| Crystal | Case | Functional | Remark | Result |
|---|---|---|---|---|
| monoclinic (P21/c) HfO2 with Sc on 6.25% of the cation sites and W on 3.12% of the cation sites | stress-free, one quasi-random Hf29Sc2WO64 cell | LDA | not checked against measurements | calculated E<sub>g</sub> (counting any defect levels) 2.39 eV |
| rock salt AlN with Mg on 16.7% of the cation sites and Ta on 8.33% of the cation sites | stress-free, one quasi-random Al36Mg8Ta4N48 cell | r²SCAN+rVV10 | the same calculation in HSE06 missed its lab check | calculated E<sub>g</sub> (counting any defect levels) 1.50 eV |
| 180° domain wall lying on (11-20) in R3c LiNbO<sub>3</sub> | the Y wall, at +2% biaxial strain across the polar axis | r²SCAN+rVV10 | not checked against measurements | calculated E<sub>g</sub> (of a single domain, on the supercell's k-mesh) 3.99 eV; calculated E<sub>g</sub> (with the walls, on the supercell's k-mesh) 3.51 eV; valence band maximum referenced to the monodomain VBM 0.06 eV; CBM relative to the single-domain CBM -0.42 eV |
| parallel bilayer of CdI2-type CaCl2 on InSe in AbbA CaB stacking | sites lettered from the bottom, anions in capitals, strained to a common lattice | HSE06 on r²SCAN+rVV10 geometries | not checked against measurements | calculated E<sub>g</sub> 2.33 eV |